Within AK13, LiTaO2 [No. 194] is found to have an orientationally averaged electronic relative permittivity ε_r,∞ of 7.327 and a polarization-averaged long-wavelength refractive index of 2.707.
Within r²SCAN, Ba4H4AtCl3 [I4mm] is found to have an orientationally averaged electronic relative permittivity ε_r,∞ of 3.617, a polarization-averaged long-wavelength refractive index of 1.902 and a n_e − n_o of -0.021.
Rb4Pd2As3P [No. 6] was studied in r²SCAN (remark: doubtful), where its orientationally averaged electronic relative permittivity ε_r,∞ equals 6.658 and its polarization-averaged long-wavelength refractive index equals 2.580.
Fr2CuAgTiTe4 [C222] was studied in r2SCAN+D3(BJ), where its orientationally averaged electronic relative permittivity ε_r,∞ equals 6.345 and its polarization-averaged long-wavelength refractive index equals 2.519.